Calculated properties

Compound  Space group  System  Functional  Static dielectric constant  experiment
rutile-type O2Zr  -  -  RPBE  51  O2Zr (phase not stated): static permittivity 25
BrCl2Na3  P-6m2  biaxial ε∥ = -1.5%, (0001) plane  DFT-PBEsol  6  -
zinc blende BP  -  +2.4% biaxial strain parallel to (001), zero out-of-plane strain  DFT-PBE  9  unstrained BP (zincblende, F-43m): static permittivity 11 (300 K)
ScAlN2 (scandium aluminum nitride)  R-3m  -  DFT-PBE  34  -
GaAl4P5 (gallium aluminum phosphide)  I-4m2  +1% biaxial strain parallel to (001), zero out-of-plane strain  DFT-PBE  11  -
GeSi5N8  I-4  +1.5% biaxial strain in the (100) plane  DFT-r2SCAN  9  -
ScInN2 (scandium indium nitride)  R-3m  biaxial ε∥ = +1%, (0001) plane  DFT-PBE  54  -
GeN2OSi  P21  biaxial ε∥ = -1.5%, (010) plane  DFT-PBEsol  7  -